DFT results

According to r2SCAN+rVV10, the reaction Si-Si + HF → Si-F + H-Si of one molecule with one Si-Si bond in Si-rich hydrogenated amorphous silicon nitride (a-SiN:H, 13 at.% H, Si₅₂N₅₆H₁₆ supercell) (scission of a representative 2.33 Å Si–Si bond, attacked end attached to 3 N and 1 Si, leaving end to 2 N and 2 Si at 102°, 111° and 134° relative to the scissile bond) (remark: the glass is a bond-switching model; other bonds change too) has a ZPE correction to the TS energy (relative to the gas-phase molecule and the empty glass) of -0.03 eV.